DFT results

Formula, Symmetry, Functional, Remark, E_form [eV per atom]
V4PbC2As, P-6m2, r2SCAN+rVV10, doubtful: it includes the strain energy of another functional's geometry, -0.46
C2H9N4S4P, Cc, mBEEF, doubtful: it includes the strain energy of another functional's geometry, -0.23
Lu3PBi2, P-3m1, HSE06, doubtful: it includes the strain energy of another functional's geometry, -1.16
TaMoCo5Ni, P4/mmm, r2SCAN, -, 0.00
CaTl2Bi2, P63/mmc, PBEsol, -, -0.19
In3VO7, R3m, PBEsol, -, -1.86
C6H6In2F2O4, P-1, r2SCAN+D4, -, -0.75
TiNb2Ru4Al, R-3m, MS2, doubtful: it includes the strain energy of another functional's geometry, -0.58
ZnPd2In, Fm-3m, PBEsol, -, -0.52
CaPt2Al, P4/mmm, MS-PBEl, -, -0.90
HfIrSi, P-62m, HSE06, doubtful: it includes the strain energy of another functional's geometry, -1.24
Sn2BiSbSe5, Cmc21, r2SCAN, -, -0.29